First-principles data

compound & space group & system & theory & remark & surface energy γ relative to the bulk crystal and gas-phase H$_{2}$ [J/m²] \\
\hline
wurtzite silicon carbide & - & (10-10) surface, 10.7 Å film, hydrogen-capped & r2SCAN meta-GGA & doubtful: it includes the strain energy of another functional's geometry & -0.001 \\
4H-germanium & - & (0001) surface, 20.0 Å film, hydrogen-capped & RPBE & doubtful: it includes the strain energy of another functional's geometry & 0.232 \\
wurtzite SiGe & P63mc & (10-10) surface, 6.8 Å film, hydrogen-capped & DFT (PBEsol) & - & 0.252 \\
diamond cubic silicon & - & (001) surface, 5.4 Å film, hydrogen-capped & r2SCAN meta-GGA & doubtful: it includes the strain energy of another functional's geometry & 0.521 \\
SnGe & P63mc & (10-10) surface, 7.4 Å film, hydrogen-capped & PET-OMat-S (machine-learned potential) & - & 0.303 \\
diamond (carbon) & - & (110) surface, 8.8 Å film, hydrogen-capped & rSCAN & doubtful: it includes the strain energy of another functional's geometry & -0.902 \\
SnSiGe$_{2}$ & C2/m, monoclinic & (100) surface, 6.8 Å film, hydrogen-capped & DFT-LDA & doubtful: it includes the strain energy of another functional's geometry & 0.161 \\